hexagonal Au6La2Sr (space group P6/mmm) by DFT-r2SCAN → reflectance (450 nm) 39 %, reflectance (550 nm) 49 %, reflectance (633 nm) 56 %, reflectance (650 nm) 57 %
Zr2NbAu (space group P4/mmm) by DFT-r2SCAN → reflectance (450 nm) 52 %, reflectance (550 nm) 56 %, reflectance (633 nm) 59 %, reflectance (650 nm) 60 %
tetragonal Au4Cu4Pd5 (space group I4/m) by DFT-r2SCAN → reflectance (450 nm) 55 %, reflectance (550 nm) 61 %, reflectance (633 nm) 64 %, reflectance (650 nm) 65 %
rhombohedral Cr3ZnNa4O8 (space group R-3m) by r2SCAN+U → reflectance (450 nm) 13 %, reflectance (550 nm) 10 %, reflectance (633 nm) 9 %, reflectance (650 nm) 8 %
Pd2GeSb (space group Pmc21) by DFT-r2SCAN → reflectance (450 nm) 56 %, reflectance (550 nm) 57 %, reflectance (633 nm) 59 %, reflectance (650 nm) 59 %
orthorhombic Pt2Ca3P3 (space group Cmcm) by DFT-r2SCAN → reflectance (450 nm) 37 %, reflectance (550 nm) 37 %, reflectance (633 nm) 34 %, reflectance (650 nm) 35 %
tetragonal CrMo2V (space group P4/mmm) by DFT-r2SCAN → reflectance (450 nm) 58 %, reflectance (550 nm) 63 %, reflectance (633 nm) 63 %, reflectance (650 nm) 62 %
ZrNb2Ge2 (space group P4/mbm) by DFT-r2SCAN → reflectance (450 nm) 49 %, reflectance (550 nm) 51 %, reflectance (633 nm) 53 %, reflectance (650 nm) 53 %
tetragonal AgPd6Ti (space group P4/mmm) by DFT-r2SCAN → reflectance (450 nm) 63 %, reflectance (550 nm) 67 %, reflectance (633 nm) 67 %, reflectance (650 nm) 67 %
tetragonal InPd12Sb3 (space group P4/mmm) by DFT-r2SCAN → reflectance (450 nm) 63 %, reflectance (550 nm) 66 %, reflectance (633 nm) 65 %, reflectance (650 nm) 65 %
tetragonal NiPt2Ge (space group I4/mcm) by DFT-r2SCAN → reflectance (450 nm) 60 %, reflectance (550 nm) 67 %, reflectance (633 nm) 65 %, reflectance (650 nm) 64 %
tetragonal Pt2PdMn (space group I4/mmm) by DFT-r2SCAN → reflectance (450 nm) 65 %, reflectance (550 nm) 65 %, reflectance (633 nm) 67 %, reflectance (650 nm) 66 %
orthorhombic AlYSr (space group Cmcm) by DFT-r2SCAN → reflectance (450 nm) 47 %, reflectance (550 nm) 53 %, reflectance (633 nm) 52 %, reflectance (650 nm) 51 %
La2In5Sn (space group Pbam) by DFT-r2SCAN → reflectance (450 nm) 67 %, reflectance (550 nm) 73 %, reflectance (633 nm) 73 %, reflectance (650 nm) 73 %
tetragonal Zn3AuBa (space group I4mm) by DFT-r2SCAN → reflectance (450 nm) 62 %, reflectance (550 nm) 67 %, reflectance (633 nm) 66 %, reflectance (650 nm) 65 %
rhombohedral ScSr2TeO6 (space group R-3) by DFT-r2SCAN → reflectance (450 nm) 15 %, reflectance (550 nm) 11 %, reflectance (633 nm) 9 %, reflectance (650 nm) 8 %